DFT results

formula & system & method & remark & result \\
\hline
the gas-phase reaction ReH(CO)5 → ReH(CO)4 + CO & - & a collision-limit estimate on ωB97M(2)//PBE0-D3(BJ) & not checked against measurements & log10 of an upper bound on the high-pressure rate constant in s⁻¹ at 200 °C -3.7; log10 of an upper bound on the high-pressure rate constant in s⁻¹ at 300 °C 0.2; log10 of an upper bound on the high-pressure rate constant in s⁻¹ at 400 °C 3.0 \\
gas-phase reaction La(SMe)3 → La(SMe)2 + SMe & - & a collision-limit estimate on r2SCAN-D4//PBE0-D3(BJ) & not checked against measurements & log10 of an upper bound on the high-pressure rate constant in s⁻¹ at 200 °C -21.1; log10 of an upper bound on the high-pressure rate constant in s⁻¹ at 300 °C -14.0; log10 of an upper bound on the high-pressure rate constant in s⁻¹ at 400 °C -9.0 \\
gas-phase reaction [GaMe]2 → 2 GaMe & - & a collision-limit estimate on PBE0-D3(BJ) & not checked against measurements & log10 of an upper bound on the high-pressure rate constant in s⁻¹ at 200 °C 11.7; log10 of an upper bound on the high-pressure rate constant in s⁻¹ at 300 °C 12.5; log10 of an upper bound on the high-pressure rate constant in s⁻¹ at 400 °C 13.0 \\
gas-phase reaction BiF → Bi + F & - & a collision-limit estimate on CCSD(T)//PBE0-D3(BJ) & not checked against measurements; spin-orbit coupling is treated only roughly & log10 of an upper bound on the high-pressure rate constant in s⁻¹ at 200 °C -25.0; log10 of an upper bound on the high-pressure rate constant in s⁻¹ at 300 °C -17.9; log10 of an upper bound on the high-pressure rate constant in s⁻¹ at 400 °C -13.0 \\
the gas-phase reaction SiH3Me → SiH3 + Me & - & a collision-limit estimate on r2SCAN-D4//PBE0-D3(BJ) & not checked against measurements & log10 of an upper bound on the high-pressure rate constant in s⁻¹ at 200 °C -19.4; log10 of an upper bound on the high-pressure rate constant in s⁻¹ at 300 °C -12.9; log10 of an upper bound on the high-pressure rate constant in s⁻¹ at 400 °C -8.3 \\
gas-phase reaction Ti(OMe)3(OtBu) → Ti(OMe)2(OtBu) + OMe & - & a collision-limit estimate on CCSD(T)//PBE0-D3(BJ) & not checked against measurements & log10 of an upper bound on the high-pressure rate constant in s⁻¹ at 200 °C -24.5; log10 of an upper bound on the high-pressure rate constant in s⁻¹ at 300 °C -16.7; log10 of an upper bound on the high-pressure rate constant in s⁻¹ at 400 °C -11.3 \\
gas-phase reaction NbBr → Nb + Br & - & a collision-limit estimate on ωB97M(2)//PBE0-D3(BJ) & not checked against measurements; spin-orbit coupling is treated only roughly & log10 of an upper bound on the high-pressure rate constant in s⁻¹ at 200 °C -27.3; log10 of an upper bound on the high-pressure rate constant in s⁻¹ at 300 °C -20.0; log10 of an upper bound on the high-pressure rate constant in s⁻¹ at 400 °C -14.9 \\
gas-phase reaction Hf(NMe2)4(py) → Hf(NMe2)4 + pyridine & py: pyridine & a collision-limit estimate on PBE0-D3(BJ) & not checked against measurements; at the collision or kT/h limit & log10 of an upper bound on the high-pressure rate constant in s⁻¹ at 200 °C 13.0 \\
gas-phase reaction Hf(NMe2)3(OiPr) → Hf(NMe2)2(OiPr) + NMe2 & - & a collision-limit estimate on CCSD(T)//PBE0-D3(BJ) & not checked against measurements & log10 of an upper bound on the high-pressure rate constant in s⁻¹ at 200 °C -23.3; log10 of an upper bound on the high-pressure rate constant in s⁻¹ at 300 °C -15.8; log10 of an upper bound on the high-pressure rate constant in s⁻¹ at 400 °C -10.5 \\
gas-phase reaction AlH2(vinyl) → AlH2 + vinyl & - & a collision-limit estimate on CCSD(T)//PBE0-D3(BJ) & not checked against measurements & log10 of an upper bound on the high-pressure rate constant in s⁻¹ at 200 °C -23.7; log10 of an upper bound on the high-pressure rate constant in s⁻¹ at 300 °C -16.4; log10 of an upper bound on the high-pressure rate constant in s⁻¹ at 400 °C -11.3 \\
gas-phase reaction SiH2F2 → SiHF2 + H & - & a collision-limit estimate on ωB97M-V//PBE0-D3(BJ) & not checked against measurements & log10 of an upper bound on the high-pressure rate constant in s⁻¹ at 200 °C -27.4; log10 of an upper bound on the high-pressure rate constant in s⁻¹ at 300 °C -19.6; log10 of an upper bound on the high-pressure rate constant in s⁻¹ at 400 °C -14.2 \\
gas-phase reaction MoCl(OH)4 → Mo(OH)4 + Cl & - & a collision-limit estimate on PBE0-D3(BJ) & not checked against measurements & log10 of an upper bound on the high-pressure rate constant in s⁻¹ at 200 °C -17.6; log10 of an upper bound on the high-pressure rate constant in s⁻¹ at 300 °C -11.5; log10 of an upper bound on the high-pressure rate constant in s⁻¹ at 400 °C -7.2 \\
gas-phase reaction ScCl2Br → ScCl2 + Br & - & a collision-limit estimate on ωB97M-V//PBE0-D3(BJ) & not checked against measurements & log10 of an upper bound on the high-pressure rate constant in s⁻¹ at 200 °C -29.3; log10 of an upper bound on the high-pressure rate constant in s⁻¹ at 300 °C -21.3; log10 of an upper bound on the high-pressure rate constant in s⁻¹ at 400 °C -15.7 \\
gas-phase reaction TiF(NMe2)3 → TiF(NMe2)2 + NMe2 & - & a collision-limit estimate on ωB97M-V//PBE0-D3(BJ) & not checked against measurements; unsure, as CCSD(T) disagrees & log10 of an upper bound on the high-pressure rate constant in s⁻¹ at 200 °C -13.9; log10 of an upper bound on the high-pressure rate constant in s⁻¹ at 300 °C -8.0; log10 of an upper bound on the high-pressure rate constant in s⁻¹ at 400 °C -3.8 \\
gas-phase reaction [AgH]2 → 2 AgH & - & a collision-limit estimate on r2SCAN-D4//PBE0-D3(BJ) & not checked against measurements & log10 of an upper bound on the high-pressure rate constant in s⁻¹ at 200 °C 2.8; log10 of an upper bound on the high-pressure rate constant in s⁻¹ at 300 °C 4.9; log10 of an upper bound on the high-pressure rate constant in s⁻¹ at 400 °C 6.4 \\
gas-phase reaction Ti(C5Me5)F3 → Ti(C5Me5)F2 + F & - & a collision-limit estimate on PBE0-D3(BJ) & not checked against measurements & log10 of an upper bound on the high-pressure rate constant in s⁻¹ at 200 °C -40.2; log10 of an upper bound on the high-pressure rate constant in s⁻¹ at 300 °C -30.1; log10 of an upper bound on the high-pressure rate constant in s⁻¹ at 400 °C -23.1 \\
the gas-phase reaction WF5(OtBu) → WF5 + OtBu & - & a collision-limit estimate on ωB97M-V//PBE0-D3(BJ) & not checked against measurements; unsure, as CCSD(T) disagrees & log10 of an upper bound on the high-pressure rate constant in s⁻¹ at 200 °C -21.8; log10 of an upper bound on the high-pressure rate constant in s⁻¹ at 300 °C -14.5; log10 of an upper bound on the high-pressure rate constant in s⁻¹ at 400 °C -9.4 \\
gas-phase reaction Ge(NMe2)(OH)3 → Ge(NMe2)(OH)2 + OH & - & a collision-limit estimate on CCSD(T)//PBE0-D3(BJ) & not checked against measurements & log10 of an upper bound on the high-pressure rate constant in s⁻¹ at 200 °C -30.3; log10 of an upper bound on the high-pressure rate constant in s⁻¹ at 300 °C -21.9; log10 of an upper bound on the high-pressure rate constant in s⁻¹ at 400 °C -16.0 \\
the gas-phase reaction AlMe2(OSiH3) → AlMe(OSiH3) + Me & - & a collision-limit estimate on ωB97M-V//PBE0-D3(BJ) & not checked against measurements & log10 of an upper bound on the high-pressure rate constant in s⁻¹ at 200 °C -22.5; log10 of an upper bound on the high-pressure rate constant in s⁻¹ at 300 °C -15.6; log10 of an upper bound on the high-pressure rate constant in s⁻¹ at 400 °C -10.7 \\
gas-phase reaction SnH2(NHMe2) → SnH2 + HNMe2 & - & a collision-limit estimate on ωB97M(2)//PBE0-D3(BJ) & not checked against measurements & log10 of an upper bound on the high-pressure rate constant in s⁻¹ at 200 °C 5.8; log10 of an upper bound on the high-pressure rate constant in s⁻¹ at 300 °C 7.8; log10 of an upper bound on the high-pressure rate constant in s⁻¹ at 400 °C 9.2 \\
the gas-phase reaction TaEtCl4 → TaEtCl3 + Cl & - & a collision-limit estimate on r2SCAN-D4//PBE0-D3(BJ) & not checked against measurements & log10 of an upper bound on the high-pressure rate constant in s⁻¹ at 200 °C -25.0; log10 of an upper bound on the high-pressure rate constant in s⁻¹ at 300 °C -17.6; log10 of an upper bound on the high-pressure rate constant in s⁻¹ at 400 °C -12.4 \\
gas-phase reaction SnF4(C2H4) → SnF4 + C2H4 & - & a collision-limit estimate on ωB97M(2)//PBE0-D3(BJ) & not checked against measurements; a ligand is only loosely held; at the collision or kT/h limit & log10 of an upper bound on the high-pressure rate constant in s⁻¹ at 300 °C 13.1 \\
gas-phase reaction GeH2(NH2Me) → GeH2 + MeNH2 & - & a collision-limit estimate on CCSD(T)//PBE0-D3(BJ) & not checked against measurements & log10 of an upper bound on the high-pressure rate constant in s⁻¹ at 200 °C 5.4; log10 of an upper bound on the high-pressure rate constant in s⁻¹ at 300 °C 7.5; log10 of an upper bound on the high-pressure rate constant in s⁻¹ at 400 °C 8.9 \\
the gas-phase reaction S(NMe2)2 → S(NMe2) + NMe2 & - & a collision-limit estimate on r2SCAN-D4//PBE0-D3(BJ) & not checked against measurements & log10 of an upper bound on the high-pressure rate constant in s⁻¹ at 200 °C 0.9; log10 of an upper bound on the high-pressure rate constant in s⁻¹ at 300 °C 4.2; log10 of an upper bound on the high-pressure rate constant in s⁻¹ at 400 °C 6.5 \\